DFT results

When AuPd4In3 (space group #187) is calculated with PET-OMat-S (machine-learned potential), the volume per atom is 19.4 Å³ per atom.
We ran r2SCAN on B2AlSb3 (space group #44) and found that its lowest optical phonon frequency at Γ (imaginary shown as negative) is 73.67 cm⁻¹.
We ran PBEsol on Ag2TaNbO6 (space group R3) (+4.5% biaxial strain in the (0001) plane, other dimensions held) and found that its average nearest-neighbor distance is 2.050 Å, its min. Nb–1NN distance is 1.911 Å and its longest Nb–X distance (X = first-shell neighbor) is 2.172 Å.
We ran LDA on ZrN (space group #194) and found that its electronic density of states at the Fermi level N(EF) is 0.360 states/eV per atom and its energy relative to the rock-salt phase is 378.3 meV per atom.
When columbite TiO2 (+0.5% uniaxial strain along [001]) is calculated with GFN1-xTB (tight binding) (remark: doubtful), the electron band mass is 4.02 m_e. In the lab, unstrained TiO2 (anatase, I41/amd) shows an electron mass of 1 m_e (approximate).
We ran PET-OMat-S (machine-learned potential) on ZrMoGeSi3 (space group Amm2) and found that its lowest optical phonon frequency at Γ (imaginary shown as negative) is 126.9 cm⁻¹.
When HfZr2TiS8 (space group #115) is calculated with SevenNet-0 (machine-learned potential), the formation enthalpy is -1.29 eV atom⁻¹.
We ran PBE0@PBE on 2H-AlP (at 1 GPa) and found that its calculated lowest direct bandgap is 3.926 eV. When AlP (cubic, F-43m) at ambient pressure is measured, the smallest direct gap is 3.6 eV (4.2 K, at Γ point).
We ran PET-OMat-S (machine-learned potential) on BaCeO2F2 (space group #160) (+0.5% biaxial strain in the (10-10) plane) and found that its total energy per atom referenced to zero strain is 0.244 meV per atom and its ⟨σ∥⟩ (tension positive) is 0.458 GPa.
When WMoS4 (space group #6) is calculated with PBE+D3(BJ), the D(E) averaged from about 0.4 eV below to about 0.4 eV above EF is 0.313 states/eV per atom.
We ran PBE on a sheet of GeSe and found that its lattice parameter along the a axis is 3.661 Å, its average nearest-neighbor distance is 2.563 Å, its z_max − z_min of the atomic positions is 1.449 Å, its min. Ge–1NN distance is 2.563 Å and its longest Ge–X distance (X = first-shell neighbor) is 2.563 Å.
We ran GFN1-xTB (tight binding) on SnSi7C8 (space group #156) and found that its calculated energy band gap is 2.03 eV.